DFT results

BaCrF₆ [R3̄m] (ferromagnetic (101̄1) planes stacked antiferromagnetically) was studied in r2SCAN meta-GGA (remark: doubtful: the run may have ended in a false, metastable or unconverged electronic or spin state), where its energy referenced to the state obtained from a ferromagnetic (FM) initial guess equals 12.37 meV per Cr atom.
cubic perovskite TlNiF₃ (biaxially strained by +2% in the (110) plane, cell otherwise fixed) was studied in DFT (PBEsol) (remark: doubtful: the result may have an error that comes from the set-up or the analysis), where its maximum site-projected spin moment equals 1.570 μ_B.
ZrW₂VC₄ [C2/m] was studied in MACE-MPA-0 (machine-learned potential), where its cell volume per atom equals 10.7 A^3/atom.
C₁₂H₁₂CrO₆ [R3] was studied in optB86b-vdW (remark: doubtful: the result may have an error that comes from the set-up or the analysis), where its electron band mass equals 5.19 m₀.
Within r²SCAN+rVV10, C₈H₁₀N₂ [P2₁/c] (remark: doubtful: the result may have an error that comes from the set-up or the analysis) is found to have an electron band mass of 1.61 m₀.
Within HSE06 hybrid DFT, Lu₃SbO₃ [C2/m] (in the Gd₃SbO₃ lattice) is found to have a computed smallest valence-to-conduction band gap at the same k-point of 1.007 eV.
Within rigid-ion Morse (force field), Ba₃NiO₄ [R3̄c] (uniaxial [0001] strain of +2%) is found to have a strain energy per atom of 1.841 meV per atom and a uniaxial stress (tension positive) of 1.516 GPa.
ScSbSe₃ [P2₁/m] was studied in HSE06+D3, where its computed smallest valence-to-conduction band gap at the same k-point equals 1.512 eV and its directionally averaged hole effective mass (harmonic mean) equals 0.639 m₀.
Within HSE06 hybrid DFT, Cd₃ZnSSe₃ [P3m1] is found to have a computed bandgap energy of 1.63 eV.
Li₂HfF₆ [P312] was studied in DFT (PBEsol), where its formation energy equals -3.44 eV/atom.
Within DFT (PBEsol), BaSrInVO₆ [F4̄3m] (in the BaSrCoVO₆ lattice) is found to have a mean nearest-neighbour distance of 2.005 Å and an avg. NN distance at the In site (6 neighbors) of 2.017 Å.
Cr₇Ge [Pm3̄] (-1% equibiaxial strain in (111)) was studied in r2SCAN meta-GGA (remark: doubtful), where its mean nearest-neighbour distance equals 2.297 Å and its smallest first-neighbour distance of chromium equals 2.225 Å.